We ran DFT-PBE on PZT 50/50 (Pb2ZrTiO6) (space group No. 160) and found that its ΔE relative to Pmm2 is 5.19 meV atom⁻¹.